DFT results

Within an optimally tuned hybrid (PBE-based), ZnKAs (P-6m2) is found to have a tuned amount of Fock exchange in the short range of 28.2 % and a spread Ω of the Wannier function used in the optimal tuning of 3.67 Å².
silver(I) sulfide (Cmcm) was studied in an optimally tuned hybrid (PBE-based), where its tuned amount of Fock exchange in the short range equals 21.0 % and its spread Ω of the Wannier function used in the optimal tuning equals 2.64 Å².
LaCa$_{2}$H$_{7}$ (P3m1) was studied in an optimally tuned hybrid (PBE-based), where its tuned amount of Fock exchange in the short range equals 42.1 % and its spread Ω of the Wannier function used in the optimal tuning equals 1.52 Å².
Within an optimally tuned hybrid (PBE-based), ScInF6 (Fm-3m) is found to have a tuned amount of Fock exchange in the short range of 43.4 % and a spread Ω of the Wannier function used in the optimal tuning of 0.58 Å².
Na3PSe4 (P-421c) was studied in an optimally tuned hybrid (PBE-based), where its tuned amount of Fock exchange in the short range equals 36.8 % and its spread Ω of the Wannier function used in the optimal tuning equals 3.52 Å².
SbAsTe$_{3}$ (R3c) was studied in an optimally tuned hybrid (PBE-based), where its tuned amount of Fock exchange in the short range equals 26.0 % and its spread Ω of the Wannier function used in the optimal tuning equals 3.42 Å².
Ra$_{2}$TeF$_{2}$ (I4/mmm) was studied in an optimally tuned hybrid (PBE-based), where its tuned amount of Fock exchange in the short range equals 38.4 % and its spread Ω of the Wannier function used in the optimal tuning equals 4.68 Å².
BiSr$_{3}$O$_{3}$Br$_{3}$ (R3m) was studied in an optimally tuned hybrid (PBE-based), where its tuned amount of Fock exchange in the short range equals 47.5 % and its spread Ω of the Wannier function used in the optimal tuning equals 1.97 Å².
Within an optimally tuned hybrid (PBE-based), Tl$_{3}$AsS$_{3}$ (R3m) is found to have a tuned amount of Fock exchange in the short range of 20.8 % and a spread Ω of the Wannier function used in the optimal tuning of 5.53 Å².
rubidium lithium molybdate (P6$_{3}$) was studied in an optimally tuned hybrid (PBE-based), where its tuned amount of Fock exchange in the short range equals 28.9 % and its spread Ω of the Wannier function used in the optimal tuning equals 3.18 Å².
SnPtI$_{6}$ (R3) was studied in an optimally tuned hybrid (PBE-based), where its tuned amount of Fock exchange in the short range equals 34.8 % and its spread Ω of the Wannier function used in the optimal tuning equals 2.34 Å².
K2LiTlCl6 (Fm-3m) was studied in an optimally tuned hybrid (PBE-based), where its tuned amount of Fock exchange in the short range equals 40.6 % and its spread Ω of the Wannier function used in the optimal tuning equals 1.36 Å².
Within an optimally tuned hybrid (PBE-based), CsTaN2 (I-42d) is found to have a tuned amount of Fock exchange in the short range of 15.7 % and a spread Ω of the Wannier function used in the optimal tuning of 2.22 Å².
Within an optimally tuned hybrid (PBE-based), ferroelectric lithium tantalate is found to have a tuned amount of Fock exchange in the short range of 25.7 % and a spread Ω of the Wannier function used in the optimal tuning of 1.06 Å².
TlB$_{2}$F$_{7}$ (Pa-3) was studied in an optimally tuned hybrid (PBE-based), where its tuned amount of Fock exchange in the short range equals 66.5 % and its spread Ω of the Wannier function used in the optimal tuning equals 2.37 Å².
Within an optimally tuned hybrid (PBE-based), MgNaSb (P4/nmm) is found to have a tuned amount of Fock exchange in the short range of 32.2 % and a spread Ω of the Wannier function used in the optimal tuning of 3.71 Å².
Within an optimally tuned hybrid (PBE-based), ScYLi$_{2}$O$_{4}$ (P2/c) is found to have a tuned amount of Fock exchange in the short range of 27.6 % and a spread Ω of the Wannier function used in the optimal tuning of 1.19 Å².
Li2BaGeS4 (I-42m) was studied in an optimally tuned hybrid (PBE-based), where its tuned amount of Fock exchange in the short range equals 32.6 % and its spread Ω of the Wannier function used in the optimal tuning equals 2.30 Å².